Simulation summary

With r2SCAN molecular dynamics, we obtain for one impact of a neutral 5 eV Cl atom on F-Si(100)(2×1) with one Si-F bond on each dimer atom (incident along the normal, on a line that passes 1.31 Å from Si 2.5 Å below the top and 0.63 Å from Si 3.9 Å below the top, slab at 0 K, depths below the host's highest atom, negative above it) (remark: the total energy wasn't well conserved; one trajectory, not a mean) a change in potential energy ΔU at t = 292.5 fs of 1.70 eV.
Calculations on the aqueous cleavage of the Si-F bond of Si(OSiH3)3-F (a cluster model of fluorinated SiO2) by water (helped by H3PO4) (3 further explicit waters, etchant at 1 mol/L, associative path) with ωB97M-V/C-PCM//B3LYP-D4 (remark: this method missed its lab check) yield a G(reactant complex) − G(separated reactants) at 25 °C of 38.6 kJ mol⁻¹, a ΔG‡(TS1) vs. separated reactants (Si–O formation, 25 °C) of 59.9 kJ mol⁻¹, a relative free energy ΔG of the adduct IM1 at 25 °C (separated reactants taken as zero) of 56.4 kJ mol⁻¹, a ΔG‡ for Si-F cleavage with H transfer via TS3 measured from the separated reactants at 25 °C of 81.8 kJ mol⁻¹ and a G_rel of the product complex (25 °C, reference: infinitely separated reactants) of 45.5 kJ mol⁻¹.
Calculations on a surface Mo atom (bonded to 10 Mo, and to Cl of the adsorbate; level with the adsorbate-free surface's top heavy atom; one of 6 alike) beside the adsorbed product of the step MoOCl4 → MoOCl3* + Cl* on clean (110) surface of molybdenum (coverage 0.89 per nm²) with RPBE ΔSCF on r2SCAN+rVV10 geometries (remark: its lab check passed, but had no case like this; the product may have lower forms) yield a Mo 3d5/2 core-level binding energy relative to E_F (calibrated against one experimental peak) of 227.73 eV and a Mo 3d5/2 binding energy shift relative to the substrate peak of -0.16 eV.
Calculations on bis(cyclopentadienyl)dimethylhafnium adsorbed on a full inhibitor layer of butylphosphonic acid (bound by BuPO3H2 + OH* → PC4H10O3* + H2O; 3.4 per nm²), less one molecule per cell, on amorphous SiO2 with 4.1 OH/nm² (1.45 nm² cell, gas at 10 Pa) with transition-state theory on HSE06-D3(BJ)//r2SCAN+rVV10 (remark: not checked against measurements; one patch of a glass that a learned potential made; the slab has a lower form; with estimated vibrations) yield a log10 of the equilibrium fractional coverage by the intact molecule at 250 °C, ignoring reactions of -6.0.
Calculations on the reaction GaCl3 → GaCl2* + Cl* on amorphous Al2O3 with 7.2 OH/nm² (1.11 nm² cell, gas at 10 Pa) with transition-state theory on HSE06-D3(BJ)//r2SCAN+rVV10 (remark: r2SCAN+rVV10 missed its lab check on sticking probabilities; a higher saddle may lie on the way; includes a surface proton's move; one patch of a glass that a learned potential made; other bonds change too; the product can fall back, so it assumes a further step that takes 1 s; the slab has a lower form) yield a common logarithm of the net per-site reaction rate in s⁻¹ at 150 °C, competition from other reactions ignored of -5.2, a common logarithm of the net per-site reaction rate in s⁻¹ at 250 °C, competition from other reactions ignored of -4.3, a common logarithm of the net per-site reaction rate in s⁻¹ at 350 °C, competition from other reactions ignored of -3.7 and a common logarithm of the net per-site reaction rate in s⁻¹ at 450 °C, competition from other reactions ignored of -3.2.
With r2SCAN+rVV10//rev-vdW-DF2, we obtain for the reaction between adsorbed cyclo[C(C(C)(CH3))CHCC(C)CHCH] and adsorbed O that yields adsorbed cyclo[C(C(C)(CH2))CHCC(C)CHCH] and OH on Ru(10-11) (remark: the same calculation in rev-vdW-DF2 missed its lab check) an activation energy E_a (reference: reactants adsorbed separately) of 1.69 eV.
Calculations on the reaction Ni(iPr-dad)2(g) + Al(C2H5)3(g) → NiAl(s) + 4 CH3CCH(g) + 3 C2H4(g) + 4 HCN(g) + 15/2 H2(g) (iPr-dad: 1,4-diisopropyl-1,4-diazabutadiene) with ωB97M(2) with measured sublimation enthalpies and rev-vdW-DF2's formation energy of the solid (remark: the same calculation in ωB97M-V missed its lab check) yield a ΔH_rxn(298 K) of 14.78 eV.
Calculations on the recoil ejection of O from the surface of rearranged form of bare monoclinic HfO2(001) (kick along the outward normal to the O atom, which has 2 O-Hf bonds to the surface and is outermost, 1.06 nm² cell at 0 K) with r²SCAN (remark: not checked against measurements) yield an energy required to fully detach neutral O without re-optimisation of any atomic positions of 9.71 eV.
Calculations on the 24 Ga atoms in amorphous InGaZnO4 (cooled at 3 K/ps) (defect-free, quenched sample 2) with r2SCAN with semicore states (remark: such values missed their lab check; a learned potential made the glass) yield an all-site mean magnitude of C_Q (eQV_zz/h) for ⁷¹Ga of 19.1 MHz, a mean absolute ⁷¹Ga C_Q of the 21 GaO4 sites of 18.7 MHz and a mean absolute ⁷¹Ga C_Q of the 3 GaO5 sites of 21.8 MHz.
With PBEsol + Boltzmann transport with a constant mean free path, we obtain for fluorite-type CoSi2 in #225 (r2SCAN structure) (remark: the same calculation in r2SCAN missed its lab check) an apparent carrier concentration from the magnitude of the mean Hall coefficient at 295 K of 2.82 ×10²² cm⁻³ and a carrier Hall mobility normalised to a mean free path of 1 nm at 295 K of 2.40 cm²/Vs.
Calculations on SiGe (F-43m) with P on 3.12% of the Si sites (7.3×10²⁰ cm⁻³) (ordered alloy, periodic array of neutral dopants, at the undoped r2SCAN lattice, no spin-orbit coupling) with TASK on r2SCAN geometries (remark: not checked against measurements) yield a height of the Fermi level above the conduction band bottom in the undoped crystal with the same free-electron density and a uniform neutralising background of 0.239 eV.
Calculations on a Zn atom (bonded to 5 O; 2.99 Å from the defect) at interstitial H (charge -1; as H on metal; nearest metals Zn at 1.6 Å, Zn at 1.9 Å, Zn at 2.1 Å, Zn at 2.3 Å and Zn at 3.0 Å) in a-In–Ga–Zn–O with cation ratio In:Ga:Zn = 2:1:3 with r²SCAN (remark: such values missed their lab check; a learned potential made the glass; usually not the lowest form at this charge) yield a C_Q (e²qQ/h) of ⁶⁷Zn of -17.1 MHz and a quadrupole asymmetry parameter η of 0.60.
Calculations on the reaction of SiH3-Br with aqueous H3O⁺ that breaks the Si-Br bond by acid hydrolysis (3 further explicit waters, etchant at 1 mol/L, associative path) with ωB97M-V/C-PCM//B3LYP-D4 (remark: this method missed its lab check; probably too high, as the hydronium must stay beside the bond) yield a G(reactant complex) − G(separated reactants) at 25 °C of 38.4 kJ mol⁻¹, a ΔG(separated reactants → intermediate adduct) at 25 °C of 53.1 kJ mol⁻¹, a relative Gibbs energy of TS2 (Si-Br cleavage and H transfer, 25 °C, separated reactants = 0) of 61.8 kJ mol⁻¹ and a G_rel of the product complex (25 °C, reference: infinitely separated reactants) of 47.4 kJ mol⁻¹.
Calculations on lithium- and niobium-codoped wurtzite GaN, with 4.17% and 4.17% of cation sites occupied, respectively (stress-free, one quasi-random Ga44Li2Nb2N48 cell) with DFT-LDA (remark: the same calculation in r2SCAN+rVV10 missed its lab check) yield an ε_xx^∞ (x ⊥ c) of 5.91 and a high-frequency dielectric constant parallel to the c axis of 6.14.
With r2SCAN+rVV10 on rescaled r2SCAN geometries, we obtain for the bound H–vacancy pair, with the vacancy on the Sc site, in AlSc in #221 (H next to 2 Al and 3 Sc) (remark: not checked against measurements) an interstitial H–vacancy binding energy without zero-point correction (positive = attractive) of 0.10 eV and a H–vacancy binding energy (relative to interstitial H, positive for attraction, with r2SCAN ZPE correction) of 0.08 eV.
With r2SCAN+rVV10, we obtain for t-HfO2:Mn (P42/nmc) with 6.25% Mn on the cation sublattice and 3.12% charge-compensating V_O on the O sublattice (stress-free, one quasi-random Hf30Mn2O62 cell) (remark: the tetragonal cell is distorted, and is tetragonal only on average) a cell volume per cation of 32.98 Å3 and a net spin magnetic moment of the simulation cell, parallel initial spins of 10 μB.
Calculations on gaseous LaCp2(SH) with PBE0-D3(BJ) yield a r_min(La–C), centre to ligand of 2.759 Å, a longest La–C coordination distance at the La center of 2.808 Å, a La-S bond distance, center to ligand of 2.733 Å, a q_IAO of the central La of 1.10 e and a Q_Bader of the central La of 1.89 e.
Calculations on polar o-ZrO2 with 6.25% of the cations replaced by Gd and 1.56% of the O sites left vacant as compensation ((001) film at -1% biaxial strain, one quasi-random Zr30Gd2O63 cell, uniform polarization reversal with the polar and spacer layers swapping roles) with r2SCAN+rVV10 (remark: not checked against measurements) yield a switching barrier E_b of 23.8 meV per formula unit, an energy of the switched state referenced to the as-built state, dopants staying on the same sites of 10.1 meV per formula unit and a ½ΔP on switching, c-axis component of 50.2 μC/cm².
Calculations on the gas-phase dissociation Mo(PhEt)(CO) → Mo(PhEt) + CO (PhEt: ethylbenzene) with ωB97M-V//ωB97X-D3(BJ) (remark: not checked against measurements; far from the other functionals) yield a bond dissociation energy at 0 K of 1.85 eV.
Calculations on an O atom (bonded to 2 In and 1 Ga; 2.77 Å from the defect) at interstitial H (charge -1; as H on metal; nearest metals Zn at 1.7 Å, Zn at 1.7 Å, In at 2.5 Å, Ga at 3.0 Å and Zn at 3.2 Å) in a-In–Ga–Zn–O with cation ratio In:Ga:Zn = 2:1:1 with LAK on r2SCAN geometries (remark: such values missed their lab check; a learned potential made the glass; usually not the lowest form at this charge) yield a C_Q (e²qQ/h) of ¹⁷O of 4.83 MHz.
With r2SCAN+rVV10 on rev-vdW-DF2 geometries, we obtain for an ordered monolayer of the thiol C10H5F17S (R-SH → RS* + H*, R = 1H,1H,2H,2H-perfluorodecyl, H* on a surface anion) on bare monoclinic ZrO2(-111) (remark: this kind of calculation missed its lab check; at one density or more, protons moved, so the layer isn't quite the equation's product) a preferred areal density based on per-molecule energy (2.25 versus 3.38) of 2.25 molecules/nm².
Calculations on Ce in place of Hf at the 180° domain wall on (100) in polar orthorhombic (Pca21) HfO2 (with the tetragonal pattern kept and the polar layers in register, charge 0, defect at (0, 0, 0) of the non-polar parent's cell, one defect per 51 Å² of wall) with r2SCAN+rVV10 yield a shortest bond length of Ce at its most favourable position at the domain wall of 2.13 Å, a Bader charge on Ce at the lowest-energy domain-wall site of 2.41 e, a shortest Ce bond length in the preferred domain of 2.11 Å and a Bader charge of Ce in its preferred domain of 2.41 e.
With r²SCAN, we obtain for substitutional N on the O site in amorphous In-Zn-O (In:Zn = 1:5) (at an O site originally bonded to Zn at 1.98 Å, Zn at 2.01 Å, In at 2.16 Å, In at 2.23 Å) (remark: a learned potential made the glass; not checked against measurements, and a related check on crystals missed; a single hole may be bound too weakly; one site in one model) an E_CBM - E(+1/0) of 0.75 eV, an E_CBM - E(0/−1) of 0.38 eV, an E(+1/0) - E_VBM of 0.12 eV and an E(0/−1) - E_VBM of 0.50 eV.
With BEEF-vdW on rescaled rev-vdW-DF2 geometries, we obtain for a single H-for-Ni substitution 0.5 Å under the mixed Ni–Si termination of NiSi(111) (axes b < a < c, H sits at the side of the vacancy, whose formation is included) (remark: the same calculation in rev-vdW-DF2 missed its lab check on pure metals; metastable, as the impurity lies lower away from the site) a substitution energy (H taken from gaseous ½ H2, Ni returned to ferromagnetic solid Ni) of 1.41 eV and a segregation energy relative to the equivalent site 4.0 Å below the surface (negative if this site is favored) of -1.20 eV.
With optB88-vdW//rev-vdW-DF2, we obtain for the SiBrCl/HfSi(210) adsorption system (Si-terminated surface, crystal axes chosen so that b < c < a) (remark: the same calculation in rev-vdW-DF2 missed its lab check) an E_f (vs. HCl(g), SiH4(g), HBr(g), H2(g)) of -3.00 eV.
With harmonic transition-state theory on RPBE//rev-vdW-DF2, we obtain for the decomposition of surface-bound SiHN(CH3)2 to surface-bound SiN(CH3)2 and hydrogen adatom on W(110) a base-10 logarithm of the per-site reverse rate constant in s⁻¹ at 300 °C and unit coverages of 2.9.
With HSE06-D3(BJ)//r2SCAN+rVV10, we obtain for the reaction As4(g) → As4* (adsorption of a growth species) on (2×4) mixed-dimer phase of the bare InP(001) surface (2.77 nm² cell) (remark: not checked against measurements) an energy of the adsorbed system relative to the separated surface and adsorbate of -1.32 eV.
Calculations on a vacuum-separated Hf0.5Zr0.5O2 (110) slab containing 8 cation planes and constructed from the non-centrosymmetric orthorhombic structure (space group Pca2_1) (polar axis c, Hf and Zr in alternate planes, with 3 HF taken up on each face per 37 Å² cell) with r2SCAN+rVV10 (remark: not checked against measurements) yield a tensile surface stress along the 5.06 Å in-plane lattice vector (compression negative) of -0.31 N/m, a surface stress in the in-plane direction orthogonal to the 5.06 Å edge of the surface cell (positive values tensile) of -0.30 N/m and a surface shear stress magnitude along the 5.06 Å cell vector of 0.01 N/m.
With PBEsol on rescaled r2SCAN geometries, we obtain for the bound F–vacancy pair, with the vacancy on the Si site, in CoSi in #198 (F next to 6 Co and 3 Si) (remark: not checked against measurements) an interstitial F–vacancy binding energy without zero-point correction (positive = attractive) of 3.46 eV and a F–vacancy binding energy (relative to interstitial F, positive for attraction, with r2SCAN ZPE correction) of 3.50 eV.
With transition-state theory on HSE06-D3(BJ)//r2SCAN+rVV10, we obtain for the reaction O-H* + Mo(NtBu)2(NMe2)2 → O-Mo(NtBu)2(NMe2)* + HNMe2 (Mo(NtBu)2(NMe2)2 = bis(tert-butylimido)bis(dimethylamido)molybdenum) on amorphous TiO2 with 4.1 OH/nm² (1.46 nm² cell, gas at 10 Pa) (remark: r2SCAN+rVV10 missed its lab check on sticking probabilities; a lower path may exist; one patch of a glass that a learned potential made; with estimated vibrations) an Arrhenius activation energy of the reaction from the adsorbed state at 250 °C of 0.11 eV, a log10 of the rate constant from the adsorbed state in s⁻¹ at 250 °C of 12.8, a base-10 logarithm of the reverse rate coefficient in s⁻¹ at 250 °C of 4.8 and a log10 of the reaction probability at 250 °C of -0.1.
Calculations on O(ads) on Co(0001) with optB88-vdW//rev-vdW-DF2 (remark: the same calculation in rev-vdW-DF2 missed its lab check) yield a formation energy w.r.t. H2O(g) + H2(g) of -0.41 eV.
With RPBE, we obtain for a Si dangling bond (backed by three O) near the interface of SiO2 on the polar faces of 4H-SiC (4.6 Å into the amorphous SiO2 from interface 1, the Si face, (0001), of 4H-SiC against SiO2, total charge 0, reaction: Si• + HCl → Si-Cl + H) (remark: one path at one site in one model; not checked against measurements) a forward reaction barrier of 0.46 eV, a reverse barrier of 0.43 eV and a reaction energy ΔE_r (E_FS − E_IS) of 0.03 eV.